First-principles data

We ran r2SCAN+rVV10 on rev-vdW-DF2 geometries on an ordered monolayer of the sulfonic acid C18H38O3S (R-SO3H → RSO3* + H*, R = octadecyl, H* on a surface anion) on bare (100) surface of MgO (remark: not checked against measurements; a small difference, which magnifies errors) and found that its ΔE per added molecule (3.25 → 3.79 molecules/nm², ΔE < 0 favorable) is -1.9 eV and its ΔE per added molecule (3.79 → 4.55 molecules/nm², ΔE < 0 favorable) is -5.3 eV. When an ordered monolayer of the thiol C11H24OS (R-SH → RS* + ½ H2, R = 11-hydroxyundecyl) on bare RuAl(110) is calculated with optB88-vdW on rev-vdW-DF2 geometries (remark: not checked against measurements; r2SCAN+rVV10's magnetism here may be an artefact; a small difference, which magnifies errors), the ΔE per added molecule (3.19 → 3.99 molecules/nm², ΔE < 0 favorable) is -3.8 eV and the ΔE per added molecule (3.99 → 5.32 molecules/nm², ΔE < 0 favorable) is -3.1 eV. We ran optB88-vdW on rev-vdW-DF2 geometries on an ordered monolayer of the phosphonic acid C11H23O3P (R-PO(OH)2 → RPO3H* + H*, R = undec-10-enyl, H* on a surface anion) on bare (001) surface of the monoclinic polymorph of HfO₂ (remark: not checked against measurements; the surface may rebuild to a lower form; a small difference, which magnifies errors; at one density or more, includes a rearrangement of the surface; at one density or more, protons moved, so the layer isn't quite the equation's product) and found that its ΔE per added molecule (2.53 → 3.79 molecules/nm², ΔE < 0 favorable) is -4.4 eV. We ran optB88-vdW on rev-vdW-DF2 geometries on an ordered monolayer of the phosphonic acid C18H39O3P (R-PO(OH)2 → RPO3H* + ½ H2, R = octadecyl) on bare θ-TaN(0001), ending in Ta (remark: not checked against measurements; the uncoated surface has a lower, rebuilt form; a small difference, which magnifies errors; at one density or more, a head's P has sunk onto the metal, so it's no plain phosphonate; at one density or more, a packing that reacted further is lower, so the layer may not last; at one density or more, a proton has passed between the heads, so the equation gives their average form) and found that its ΔE per added molecule (3.36 → 3.84 molecules/nm², ΔE < 0 favorable) is -8.4 eV and its ΔE per added molecule (3.84 → 4.48 molecules/nm², ΔE < 0 favorable) is -4.3 eV. When an ordered monolayer of the amine C6H7N (R-NH2 → RNH2*, R = phenyl) on bare (111)-oriented aluminum surface is calculated with rev-vdW-DF2 (remark: not checked against measurements; a thicker slab binds a little more weakly; a small difference, which magnifies errors; at one density or more, not every molecule is bonded to the surface), the ΔE per added molecule (3.63 → 4.15 molecules/nm², ΔE < 0 favorable) is -1.4 eV and the ΔE per added molecule (4.15 → 4.84 molecules/nm², ΔE < 0 favorable) is -0.2 eV. We ran r2SCAN+rVV10 on rev-vdW-DF2 geometries on an ordered monolayer of the carboxylic acid C19H38O2 (R-COOH → RCOO* + H*, R = octadecyl, H* on a surface anion) on bare (101̄0) surface of AlN (remark: not checked against measurements; a small difference, which magnifies errors) and found that its ΔE per added molecule (2.59 → 3.24 molecules/nm², ΔE < 0 favorable) is -6.3 eV and its ΔE per added molecule (3.24 → 4.32 molecules/nm², ΔE < 0 favorable) is -3.9 eV. We ran BEEF-vdW on rev-vdW-DF2 geometries on an ordered monolayer of the phosphonic acid C6H7O3P (R-PO(OH)2 → RPO3H* + ½ H2, R = phenyl) on bare (111)-oriented platinum surface (remark: not checked against measurements; a small difference, which magnifies errors) and found that its ΔE per added molecule (3.75 → 4.28 molecules/nm², ΔE < 0 favorable) is 0.6 eV. We ran r2SCAN+rVV10 on rev-vdW-DF2 geometries on an ordered monolayer of the alcohol C10H5F17O (R-OH → RO* + ½ H2, R = 1H,1H,2H,2H-perfluorodecyl) on bare (111)-oriented rhodium surface (remark: not checked against measurements; a small difference, which magnifies errors) and found that its ΔE per added molecule (2.30 → 2.68 molecules/nm², ΔE < 0 favorable) is -1.8 eV and its ΔE per added molecule (2.68 → 3.22 molecules/nm², ΔE < 0 favorable) is -1.3 eV. When an ordered monolayer of the carboxylic acid C5H10O2 (R-COOH → RCOO* + H*, R = butyl, H* on a surface anion) on bare tetragonal SrTiO3(001), TiO2-ended is calculated with r2SCAN+rVV10 on rev-vdW-DF2 geometries (remark: not checked against measurements; a small difference, which magnifies errors), the ΔE per added molecule (3.30 → 4.95 molecules/nm², ΔE < 0 favorable) is -1.0 eV. We ran rev-vdW-DF2 on an ordered monolayer of the thiol C6H5F9S (R-SH → RS* + H*, R = 1H,1H,2H,2H-perfluorohexyl, H* on a surface anion) on bare (1̄11) surface of the monoclinic polymorph of ZrO₂ (remark: not checked against measurements; a small difference, which magnifies errors; at one density or more, protons moved, so the layer isn't quite the equation's product) and found that its ΔE per added molecule (2.25 → 3.38 molecules/nm², ΔE < 0 favorable) is -1.1 eV. We ran r2SCAN+rVV10 on rev-vdW-DF2 geometries on an ordered monolayer of the thiol C6H5F9S (R-SH → RS* + ½ H2, R = 1H,1H,2H,2H-perfluorohexyl) on bare (0001)-oriented cobalt surface (remark: not checked against measurements; a small difference, which magnifies errors) and found that its ΔE per added molecule (2.72 → 3.17 molecules/nm², ΔE < 0 favorable) is -2.5 eV and its ΔE per added molecule (3.17 → 3.81 molecules/nm², ΔE < 0 favorable) is -2.6 eV. When an ordered monolayer of the sulfonic acid C18H38O3S (R-SO3H → RSO3* + H*, R = octadecyl, H* on a surface anion) on bare hexagonal La₂O₃(0001) is calculated with r2SCAN+rVV10 on rev-vdW-DF2 geometries (remark: not checked against measurements; a small difference, which magnifies errors; at one density or more, includes a rearrangement of the surface), the ΔE per added molecule (2.99 → 3.74 molecules/nm², ΔE < 0 favorable) is -4.2 eV and the ΔE per added molecule (3.74 → 4.99 molecules/nm², ΔE < 0 favorable) is -0.8 eV. When an ordered monolayer of the phosphonic acid C11H26NO3P (R-PO(OH)2 → RPO3H* + ½ H2, R = 11-aminoundecyl) on bare (100)-oriented copper surface is calculated with rev-vdW-DF2 (remark: not checked against measurements; a small difference, which magnifies errors), the ΔE per added molecule (3.94 → 4.51 molecules/nm², ΔE < 0 favorable) is -3.6 eV. When an ordered monolayer of the amine C8H19N (R-NH2 → RNH2*, R = octyl) on bare (111)-oriented gold surface is calculated with optB88-vdW on rev-vdW-DF2 geometries (remark: not checked against measurements; without the herringbone reconstruction; a small difference, which magnifies errors; at one density or more, not every molecule is bonded to the surface), the ΔE per added molecule (3.92 → 4.58 molecules/nm², ΔE < 0 favorable) is -0.8 eV and the ΔE per added molecule (4.58 → 5.49 molecules/nm², ΔE < 0 favorable) is -2.1 eV. We ran r2SCAN+rVV10 on rev-vdW-DF2 geometries on an ordered monolayer of the carboxylic acid C11H5F17O2 (R-COOH → RCOO* + ½ H2, R = 1H,1H,2H,2H-perfluorodecyl) on bare (111)-oriented palladium surface (remark: not checked against measurements; r2SCAN+rVV10's magnetism here may be an artefact; a small difference, which magnifies errors; at one density or more, without spin, though the layer may be magnetic) and found that its ΔE per added molecule (2.54 → 3.05 molecules/nm², ΔE < 0 favorable) is -1.9 eV. We ran optB88-vdW on rev-vdW-DF2 geometries on an ordered monolayer of the phosphonic acid C12H11O3P (R-PO(OH)2 → RPO3H* + H*, R = biphenyl-4-yl, H* on a surface anion) on clean rutile TiO₂ (110) surface (remark: not checked against measurements; sensitive to the slab's thickness; a small difference, which magnifies errors; at one density or more, not every molecule is bonded to the surface; at one density or more, protons moved, so the layer isn't quite the equation's product) and found that its ΔE per added molecule (3.49 → 5.23 molecules/nm², ΔE < 0 favorable) is -1.5 eV. We ran r2SCAN+rVV10 on rev-vdW-DF2 geometries on an ordered monolayer of the thiol C6HF5S (R-SH → RS* + ½ H2, R = pentafluorophenyl) on bare Ta(110) (remark: not checked against measurements; a small difference, which magnifies errors; at one density or more, a packing with broken molecules is lower, so the layer may not last; at one density or more, a ring has leant over, and binds through its carbons) and found that its ΔE per added molecule (3.26 → 3.72 molecules/nm², ΔE < 0 favorable) is 0.2 eV. When an ordered monolayer of the carboxylic acid C19H38O2 (R-COOH → RCOO* + H*, R = octadecyl, H* on a surface anion) on bare β-Ga₂O₃(010) is calculated with rev-vdW-DF2 (remark: not checked against measurements; the uncoated surface has a lower, rebuilt form; a small difference, which magnifies errors), the ΔE per added molecule (1.46 → 2.91 molecules/nm², ΔE < 0 favorable) is -3.5 eV and the ΔE per added molecule (2.91 → 4.37 molecules/nm², ΔE < 0 favorable) is -3.5 eV. When an ordered monolayer of the carboxylic acid C13H26O2 (R-COOH → RCOO* + H*, R = dodecyl, H* on a surface anion) on bare wurtzite ZnO(10-10) is calculated with BEEF-vdW on rev-vdW-DF2 geometries (remark: not checked against measurements; a small difference, which magnifies errors), the ΔE per added molecule (2.98 → 3.98 molecules/nm², ΔE < 0 favorable) is -1.9 eV and the ΔE per added molecule (3.98 → 4.47 molecules/nm², ΔE < 0 favorable) is -1.7 eV. When an ordered monolayer of the carboxylic acid C7H6O2 (R-COOH → RCOO* + ½ H2, R = phenyl) on bare (110)-oriented niobium surface is calculated with BEEF-vdW on rev-vdW-DF2 geometries (remark: not checked against measurements; a small difference, which magnifies errors; at one density or more, a carboxylate has bent over, and binds through its carbon too), the ΔE per added molecule (3.72 → 4.34 molecules/nm², ΔE < 0 favorable) is -3.0 eV and the ΔE per added molecule (4.34 → 5.21 molecules/nm², ΔE < 0 favorable) is 1.0 eV. When an ordered monolayer of the carboxylic acid C3H6O2 (R-COOH → RCOO* + H*, R = ethyl, H* on a surface anion) on clean rutile SnO₂ (110) surface is calculated with r2SCAN+rVV10 on rev-vdW-DF2 geometries (remark: not checked against measurements; sensitive to the slab's thickness; a small difference, which magnifies errors), the ΔE per added molecule (2.33 → 3.11 molecules/nm², ΔE < 0 favorable) is -2.0 eV. We ran optB88-vdW on rev-vdW-DF2 geometries on an ordered monolayer of the carboxylic acid C19H38O2 (R-COOH → RCOO* + H*, R = octadecyl, H* on a surface anion) on bare (110) surface of RuO₂ (remark: not checked against measurements; r2SCAN+rVV10's magnetism here may be an artefact; a small difference, which magnifies errors; at one density or more, without spin, though the layer may be magnetic) and found that its ΔE per added molecule (2.55 → 3.40 molecules/nm², ΔE < 0 favorable) is -3.8 eV. We ran rev-vdW-DF2 on an ordered monolayer of the sulfonic acid C12H26O3S (R-SO3H → RSO3* + H*, R = dodecyl, H* on a surface anion) on clean rutile GeO₂ (110) surface (remark: not checked against measurements; sensitive to the slab's thickness; a small difference, which magnifies errors) and found that its ΔE per added molecule (2.80 → 3.74 molecules/nm², ΔE < 0 favorable) is -2.0 eV. We ran r2SCAN+rVV10 on rev-vdW-DF2 geometries on an ordered monolayer of the aminosilane C10H12F5NSi (O-H* + R-SiMe2(NMe2) → O-SiMe2R* + HNMe2, R = pentafluorophenyl) on OH-saturated 4H-SiC(0001), each outermost Si carrying one OH (remark: not checked against measurements; on the hexagonally stacked one of this polytype's two terraces; a small difference, which magnifies errors) and found that its ΔE per added molecule (2.04 → 2.44 molecules/nm², ΔE < 0 favorable) is 2.9 eV and its ΔE per added molecule (2.44 → 3.05 molecules/nm², ΔE < 0 favorable) is 0.7 eV. We ran rev-vdW-DF2 on an ordered monolayer of the alkene C13H27N (Si-H* + R-CH=CH2 → Si-CH2CH2R*, R = 11-aminoundecyl) on Si(111), with one H on each top Si atom (remark: not checked against measurements; a small difference, which magnifies errors) and found that its ΔE per added molecule (3.13 → 3.91 molecules/nm², ΔE < 0 favorable) is -2.9 eV and its ΔE per added molecule (3.91 → 5.21 molecules/nm², ΔE < 0 favorable) is 0.0 eV. When an ordered monolayer of the amine C8H19N (R-NH2 → RNH2*, R = octyl) on bare (111)-oriented nickel surface is calculated with BEEF-vdW on rev-vdW-DF2 geometries (remark: not checked against measurements; a small difference, which magnifies errors), the ΔE per added molecule (3.85 → 4.81 molecules/nm², ΔE < 0 favorable) is -1.6 eV. We ran BEEF-vdW on rev-vdW-DF2 geometries on an ordered monolayer of the thiol C11H24OS (R-SH → RS* + H*, R = 11-hydroxyundecyl, H* on a surface anion) on bare (101̄0) surface of GaN (remark: not checked against measurements; a small difference, which magnifies errors) and found that its ΔE per added molecule (2.43 → 3.04 molecules/nm², ΔE < 0 favorable) is -3.3 eV and its ΔE per added molecule (3.04 → 4.06 molecules/nm², ΔE < 0 favorable) is -3.1 eV. We ran r2SCAN+rVV10 on rev-vdW-DF2 geometries on an ordered monolayer of the aminosilane C15H33NSi (O-H* + R-SiMe2(NMe2) → O-SiMe2R* + HNMe2, R = undec-10-enyl) on hydroxylated α-Al2O3(0001), with 15.3 bridging OH per nm² (remark: not checked against measurements; a small difference, which magnifies errors) and found that its ΔE per added molecule (2.04 → 2.56 molecules/nm², ΔE < 0 favorable) is -0.7 eV and its ΔE per added molecule (2.56 → 3.41 molecules/nm², ΔE < 0 favorable) is 2.3 eV.